DFT results

1. Ga2AlPSb2 [Imm2]: r2SCAN (remark: doubtful) conduction-band effective mass 0.08 mₑ
2. Ti3SnO8 [Immm]: MS-B86bl E_f -2.6 eV per atom